{"compound": "Zn3SeS2", "space_group": "Fdd2", "method": "Boltzmann equation in r²SCAN+rVV10", "⟨Γ/ω⟩ (phonon BTE, r2SCAN, 300 K) [%]": 1.33, "r2SCAN BTE lattice thermal conductivity at room temperature, averaged over x, y and z [W/(m K)]": 16.05}
{"compound": "Zr3ZnN", "space_group": "Cmcm", "method": "DFT-r2SCAN", "net magnetization [μ_B/atom]": 0.00}
{"compound": "Sc4SiS2", "space_group": "C2/m", "method": "r²SCAN, for the best-conducting or the mean polarisation", "remark": "above a zero of ε1 at 0.65 eV that is too damped to count", "lowest plasmon energy for the most conductive or the average polarisation [eV]": 13.80}
{"compound": "TiNb2C3", "space_group": "C2/m", "method": "DFT-PBEsol", "net magnetization [μ_B/atom]": 0.00}